Computed values

1. cubic YZrRh2 in Pm-3m, No. 221: r2SCAN+rVV10 V/N 18.6 Å^3/atom